{"compound": "ordered Sn₀.₅Si₀.₅O₂", "space_group": "I4₁/a, no. 88", "method": "PBEsol", "total (electronic + ionic) dielectric constant": 17.7}
{"compound": "Be₂PN₃", "space_group": "Cmc2₁, no. 36", "system": "+1.5% [001] uniaxial strain, lateral dimensions fixed", "method": "r2SCAN", "total (electronic + ionic) dielectric constant": 8.8}
{"compound": "Cs3TaS2Se2", "space_group": "Fmm2", "method": "r2SCAN", "total (electronic + ionic) dielectric constant": 6.8}
{"compound": "Ca₃CdO₄", "space_group": "Pmmm, no. 47", "system": "-1.5% (001) biaxial strain", "method": "r2SCAN", "total (electronic + ionic) dielectric constant": 14.0}